Computed values

HfZr2NbN4 [Pmmm, no. 47] by r2SCAN (remark: doubtful: it includes the strain energy of another functional's geometry) -> E_f -1.79 eV per atom
KBiS2 (potassium bismuth sulfide) [P-3m1, no. 164] by HSE06 -> lattice parameter along the a axis 4.088 Å, c-axis length 7.613 Å, density ρ 4.705 g/cm^3, avg. NN distance rNN 2.942 Å
Ga3BN3As [P3m1, no. 156] by PBEsol -> atomic volume 12.6 Å³/atom
YCuOSe [P4/nmm, no. 129], at 5 GPa by HSE06 -> theoretical band gap 2.68 eV [lab value: YCuOSe (P4/nmm) at ambient pressure: optical gap = 2.58 eV (polycrystal, bulk sample)]
ScPOTeSe2 [P1, no. 1] by r2SCAN -> density ρ 3.951 g/cm^3, avg. NN distance rNN 1.992 Å, lattice parameter along the a axis 5.052 Å, b-axis length 6.112 Å, c-axis length 6.276 Å, mean radius of the first coordination shell around the scandium site 1.976 Å
ZrV3C4 [Pm-3m] by HSE06 -> theoretical band gap 0.00 eV
ZrV2S4Se2 [P-3m1, no. 164] by rVV10+SOC -> net magnetization 0.23 μB per atom
Rb2LaBiTe4 [P2/m] by LDA -> E_f -1.04 eV per atom
MoNi5 [Cmmm, no. 65], at 2 GPa by EAM (force field) (remark: without LO-TO splitting) -> highest phonon wavenumber at q = 0 (without LO–TO splitting) 317 cm-1
PbCd3S2Te2 [P3m1, no. 156] by PBEsol (remark: without LO-TO splitting) -> highest phonon wavenumber at q = 0 (without LO–TO splitting) 252 cm-1
V2Zn5Pt [C222] by HSE12s (remark: doubtful: the cell isn't fully relaxed) -> density of states N(E) averaged over approximately EF ± 0.2 eV 0.273 states/eV per atom, spin polarization P close to the Fermi level -8.38 %, maximum local spin moment 2.517 μ_B
Hf4Au4InGa3 [P-43m, no. 215] by r2SCAN -> atomic volume 20.6 Å³/atom
MgCdZn3Se5 [R3m] by PBEsol -> bulk modulus B 57 GPa
BeHg3S4 [I-42m, no. 121], +0.5% biaxial strain in the (001) plane by PBEsol -> strain energy Es 0.223 meV/atom, mean biaxial stress (tension positive) 0.326 GPa
AlLa2Y [I-4m2, no. 119] by r2SCAN (remark: doubtful: the average over energy may be far from the value at the Fermi level itself, and can even change the other way) -> density of states N(E) averaged over approximately EF ± 0.2 eV 1.305 states/eV per atom
Fe5Ni [P4/mmm, no. 123] by PBEsol (remark: not the ground state) -> net magnetization 2.03 μB per atom
NiAs-type PtSn [P63/mmc, no. 194], -0.8% biaxial strain in the (11-20) plane by PET-OMAD-S (machine-learned potential) -> lowest zone-centre optic mode frequency (negative when imaginary) 78.69 cm-1
B4AlSb3As2 [Imm2, no. 44], +0.75% uniaxial strain along [001] by HSE06 -> density of states N(E) averaged over approximately EF ± 0.2 eV 0.035 states/eV per atom, strain energy Es 0.402 meV/atom, uniaxial stress (tension positive) 1.066 GPa
BaMg3O4 [Pm-3m, no. 221] by r2SCAN -> atomic volume 13.5 Å³/atom
HfSn2PtS8 [C2/m, no. 12], -3% biaxial strain in the (100) plane by PET-OMAD-S (machine-learned potential) -> strain energy Es 9.335 meV/atom, mean biaxial stress (tension positive) -2.427 GPa
ordered SnS0.25Te0.75 [R-3m, no. 166], +1% uniaxial strain along [11-20] by r2SCAN0+SOC (remark: doubtful: the cells may be in different spin or electronic states, so their differences needn't come from the stated change) -> theoretical band gap 0.44 eV
SrMgCu2Si2 [P-3m1, no. 164], on the lattice of SrMgPt2Si2 by PBEsol -> basal-plane ρe-ph at room temperature 16.94 micro-ohm cm, phonon-induced electrical resistivity in the c direction at room temperature 28.81 micro-ohm cm, λe-ph 0.364, conduction-electron mean free path at room temperature 8.437 nm
BaCaBeSb2 [Cmc21] by PET-OMat-S (machine-learned potential) -> atomic volume 30.4 Å³/atom
chalcopyrite-type zinc germanium phosphide, -0.5% biaxial strain in the (110) plane by LDA -> strain energy Es 0.572 meV/atom, mean biaxial stress (tension positive) -0.968 GPa